Computed values

Ca₂FeNb₃Nd₂O₁₄ in P2/c, monoclinic by r²SCAN → bulk modulus 167 GPa
B₂Gd₃H₃O₉ in Cc, monoclinic by r²SCAN → computed band gap 4.8 eV
ordered GaSb₀.₅P₀.₅ in I4̄2d, tetragonal by evGW0 → computed band gap 1.8 eV
Pd7Se4 in P21212, (221) surface by r2SCAN+rVV10 → E_surf 1.1 J/m^2